{"formula": "InGaZnO4 in a low-density amorphous state at 5.24 g/cm³", "case": "O atom (bonded to 3 In; 3.18 Å from the defect) at interstitial H (charge -1; as a hydroxyl; nearest metals Zn at 2.5 Å, In at 2.7 Å, In at 2.7 Å, Zn at 3.1 Å and In at 3.3 Å)", "xc": "DFT (r2SCAN)", "remark": "such values missed their lab check; a learned potential made the glass; it may ionize in a larger cell; metals trap two of the electrons, and in HSE06 such forms are almost never as stable as charge +1; includes a lasting rearrangement of the glass", "¹⁷O quadrupole coupling constant (C_Q) [MHz]": 5.28, "quadrupolar asymmetry parameter ηQ": 0.82}